Simulation summary

reaction Zr(CH3CH(CH2)CH3)CpCl2* + H* → ZrCpCl2* + CH3CH(CH3)CH3* on Al-terminated D023-ZrAl3(110) by rev-vdW-DF2 → transition-state Zr–C bond length for the bond being broken 2.51 angstrom, carbon-hydrogen distance in the activated complex (bond being formed) 1.57 angstrom, ν‡ (magnitude of the imaginary frequency, fixed slab) 947 cm^-1, transition-state net Bader charge of the adsorbate -1.09 e, ZPE correction to the forward barrier 0.00 eV